Calculated properties

We ran ωB97X-D3(BJ) on the pre-reaction complex of the gas-phase protolysis Al(CH3)(NH2)2 + NH3 → Al(NH2)3 + CH4 (multiplicity = 1) and found that its H-C bond distance (bond that forms during the reaction) is 3.10 angstrom and its H–C Mayer BO (bond made in the reaction) is 0.00.